Simulation summary

With DFT (r2SCAN), we obtain for LiPt2CdH (space group P4/mmm) a C_abs/V of a small sphere in water (400–700 nm) of 21 μm²/μm³ and a C_abs/V of a small sphere in water (700–1350 nm) of 9.0 μm²/μm³.
Calculations on ZrMnRh2 (space group Fm-3m) with DFT (r2SCAN) yield a C_abs/V of a small sphere in water (400–700 nm) of 13 μm²/μm³ and a C_abs/V of a small sphere in water (700–1350 nm) of 5.1 μm²/μm³.